First-principles data

Within DFT-r2SCAN, Nb$_{4}$Ga$_{2}$C in Fd$\bar{3}$m is found to have a states at the Fermi level of 0.32 per eV per atom.

Ba$_{8}$Ag$_{2}$Au$_{3}$ in Cmmm was studied in DFT-r2SCAN, where its states at the Fermi level equals 0.87 per eV per atom.

Within DFT-r2SCAN, LaTi$_{2}$Zn$_{9}$ in R$\bar{3}$m is found to have a states at the Fermi level of 0.36 per eV per atom.

Li$_{3}$MnPtO$_{6}$ in C2 was studied in DFT-r2SCAN, where its states at the Fermi level equals 0.14 per eV per atom.

Within DFT-r2SCAN, Pd$_{15}$Zn$_{4}$Sb in P4/mmm is found to have a states at the Fermi level of 0.88 per eV per atom.

Within DFT-r2SCAN, Y2Sc4C3Bi3 in C2/c is found to have a states at the Fermi level of 0.31 per eV per atom.

Within r²SCAN+rVV10, Ba$_{2}$InZrSe$_{5}$ in Cmc2$_{1}$ is found to have a states at the Fermi level of 0.21 per eV per atom.

Within DFT-r2SCAN, La$_{2}$Co$_{3}$CuGe$_{4}$ in P$\bar{4}$m2 is found to have a states at the Fermi level of 0.65 per eV per atom.

Within DFT-r2SCAN, Zr$_{3}$PtP in Cmcm is found to have a states at the Fermi level of 0.46 per eV per atom.

Within DFT-r2SCAN, Zr$_{3}$Pd in Cmcm is found to have a states at the Fermi level of 1.04 per eV per atom.

La$_{2}$Mn$_{2}$Si$_{2}$N in C2/m was studied in DFT-r2SCAN, where its states at the Fermi level equals 0.28 per eV per atom.

Within DFT-r2SCAN, Mn$_{4}$AuS$_{8}$ in F$\bar{4}$3m is found to have a states at the Fermi level of 0.35 per eV per atom.

WPt$_{2}$ in I4/mmm was studied in DFT-r2SCAN, where its states at the Fermi level equals 0.61 per eV per atom.

Fe3Ni4Pt in Pmma was studied in DFT-r2SCAN, where its states at the Fermi level equals 0.52 per eV per atom.

Within DFT-r2SCAN, PaPd6In in P4/mmm is found to have a states at the Fermi level of 0.14 per eV per atom.

Within DFT-r2SCAN, CaIrZnGa in Amm2 is found to have a states at the Fermi level of 0.37 per eV per atom.

LaIr2Si2 in I4/mmm was studied in DFT-r2SCAN, where its states at the Fermi level equals 0.31 per eV per atom.

Cs3Ag2PbCl9 in P-3m1 was studied in r²SCAN+rVV10, where its states at the Fermi level equals 0.31 per eV per atom.

Within r²SCAN+rVV10, Sr$_{2}$PtGa in R3m is found to have a states at the Fermi level of 0.85 per eV per atom.

Zr$_{2}$Ta$_{2}$Rh in I4/mmm was studied in DFT-r2SCAN, where its states at the Fermi level equals 0.97 per eV per atom.

Within r²SCAN+rVV10, Na$_{2}$CrHf$_{2}$Te$_{6}$ in C2/m is found to have a states at the Fermi level of 0.13 per eV per atom.

PdSbO$_{4}$ in Cmmm was studied in DFT-r2SCAN, where its states at the Fermi level equals 0.19 per eV per atom.

Within DFT-r2SCAN, LaRu$_{2}$Si$_{2}$ in I4/mmm is found to have a states at the Fermi level of 0.37 per eV per atom.

HfNiCuSi2 in I-4m2 was studied in DFT-r2SCAN, where its states at the Fermi level equals 0.24 per eV per atom.

V$_{4}$FeRu$_{5}$ in P4/mmm was studied in DFT-r2SCAN, where its states at the Fermi level equals 0.89 per eV per atom.

Within DFT-r2SCAN, La5YGa6 in Cmmm is found to have a states at the Fermi level of 0.43 per eV per atom.

La2CoIrN in P4/mmm was studied in DFT-r2SCAN, where its states at the Fermi level equals 0.36 per eV per atom.

Within r²SCAN+rVV10, AgSb$_{4}$Te$_{7}$ in P$\bar{3}$m1 is found to have a states at the Fermi level of 0.35 per eV per atom.

SrPtAuBi2 in P21/m was studied in r²SCAN+rVV10, where its states at the Fermi level equals 0.32 per eV per atom.

Within DFT-r2SCAN, Nd3Zn11 in Immm is found to have a states at the Fermi level of 0.46 per eV per atom.

ScZr3C2Te2 in P3m1 was studied in DFT-r2SCAN, where its states at the Fermi level equals 0.35 per eV per atom.

Ca$_{3}$La$_{5}$Se$_{8}$ in R$\bar{3}$m was studied in r²SCAN+rVV10, where its states at the Fermi level equals 0.39 per eV per atom.